At the r²SCAN level, vacancy-ordered double perovskite Cs2PdBr6 (Fm-3m) shows a density of 4.52 g/cm³, an energy relative to competing phases of -46 meV/atom and a cohesive energy of the solid of 2.68 eV/atom.